- single zinc atom on the (110) face of aluminum: r2SCAN+rVV10 distance to the nearest Al atom (at the easiest hop's saddle) 2.48 Å, height above the clean surface's outermost atom (at the easiest hop's saddle) 1.41 Å, Bader charge (at the easiest hop's saddle) -0.51 e, magnitude of its Hirshfeld spin moment (at the easiest hop's saddle) 0.00 μB